DFT results

Within r2SCAN+rVV10, an N atom (in C6H18N3Sn; bonded to 2 C and Sn) of reacted Sn(NMe2)4 (split into C6H18N3Sn (on Rh) and C2H6N (on Rh)) on uncovered (111) face of rhodium (coverage 1.01 per nm²) (remark: other products may be lower) is found to have a N-C bond length (min) of 1.44 Å, a largest bonded N–C distance of 1.45 Å, a bond distance R(N–Sn) of 2.07 Å and a Δz above the uppermost heavy atom of the adsorbate-free surface of 4.3 Å.
Within r2SCAN+rVV10, an N atom (in C6H18N3Si; bonded to 2 C and Si; one of 3 alike) of reacted SiH(NMe2)3 (split into C6H18N3Si (on O) and H (on Ru)) on (2×2)-O_hcp/Ru(0001) at θ_O = 0.25 (coverage 0.99 per nm²) (remark: other products may be lower) is found to have a N-C bond length (min) of 1.44 Å, a largest bonded N–C distance of 1.45 Å, a bond distance R(N–Si) of 1.71 Å and a Δz above the uppermost heavy atom of the adsorbate-free surface of 2.4 Å.
An N atom (in C16H36MgN4; bonded to 2 C and Mg; one of 2 alike) of reacted bis(N,N'-diisopropylacetamidinato)magnesium (turned into C16H36MgN4 (with H2 from the slab, on O)) on α-cristobalite SiO2(101) with 4.9 single silanols per nm² (coverage 0.61 per nm²) was studied in r2SCAN+rVV10 (remark: other products may be lower), where its N-C bond length (min) equals 1.32 Å, its largest bonded N–C distance equals 1.47 Å, its bond distance R(N–Mg) equals 2.16 Å and its Δz above the uppermost heavy atom of the adsorbate-free surface equals 2.2 Å.
Within r2SCAN+rVV10, an N atom (bonded to 2 C and Mg; one of 4 alike) of gaseous bis(N,N'-diisopropylacetamidinato)magnesium (Mg(iPr-amd)2) (isolated molecule) is found to have a N-C bond length (min) of 1.33 Å, a largest bonded N–C distance of 1.45 Å and a bond distance R(N–Mg) of 2.05 Å.
An N atom (bonded to 2 C, and to Hf of the surface) of intact adsorbed imidazole on OH-terminated amorphous HfO$_{2}$ (6.7 OH nm⁻²) (coverage 0.84 per nm²) was studied in r2SCAN+rVV10 (remark: one small patch, and a learned potential made the glass), where its N-C bond length (min) equals 1.32 Å, its largest bonded N–C distance equals 1.38 Å, its adsorbate–substrate bond distance d(N–Hf) equals 2.45 Å and its Δz above the uppermost heavy atom of the adsorbate-free surface equals -1.5 Å.
Within r2SCAN+rVV10, an N atom (in C11H24N3Zr; bonded to 2 C and Zr; accepting an H bond from O; one of 2 alike) of reacted ZrCp(NMe2)3 (turned into C11H24N3Zr (with H from the slab, on O)) on Si(100)-(2×1), with one OH and one H on each dimer, and every OH on the same side of the row (coverage 0.85 per nm²) (remark: other products may be lower) is found to have a N-C bond length (min) of 1.45 Å, a largest bonded N–C distance of 1.46 Å, a bond distance R(N–Zr) of 2.18 Å, a H···A distance as acceptor A in O–H···A of 1.60 Å and a Δz above the uppermost heavy atom of the adsorbate-free surface of 1.3 Å.
An N atom (in C6H18HfN3; bonded to 2 C and Hf, and to Al of the surface; one of 2 alike) of the adsorbed product of the step Hf(NMe2)4 → Hf(NMe2)3* + NMe2* on bare AlN(10-10) (coverage 1.08 per nm²) was studied in r2SCAN+rVV10 (remark: the product may have lower forms), where its N-C bond length (min) equals 1.46 Å, its largest bonded N–C distance equals 1.47 Å, its bond distance R(N–Hf) equals 2.31 Å, its adsorbate–substrate bond distance d(N–Al) equals 1.93 Å and its Δz above the uppermost heavy atom of the adsorbate-free surface equals 1.9 Å.
Within r2SCAN+rVV10, an N atom (bonded to 2 C and Si, and to Ti of the surface) of intact adsorbed SiMe3(NMe2) on hydroxylated anatase TiO2(001), with 4.7 terminal OH per nm² (coverage 0.78 per nm²) (remark: the real surface's full reconstruction is left out; at best metastable, as a reacted form is lower) is found to have a N-C bond length (min) of 1.48 Å, a largest bonded N–C distance of 1.49 Å, a bond distance R(N–Si) of 1.82 Å, an adsorbate–substrate bond distance d(N–Ti) of 2.44 Å and a Δz above the uppermost heavy atom of the adsorbate-free surface of 0.9 Å.